First-principles data

low-density a-InGaZnO<sub>4</sub> model with ρ = 5.24 g·cm⁻³, Zn atom (bonded to 4 O at 1.91 to 2.03 Å), quenched, defect-free, sample ID 5; HSE06 on r²SCAN geometries (remark: such values missed their lab check; a learned potential made the glass); C_Q(⁶⁷Zn): 35.2 MHz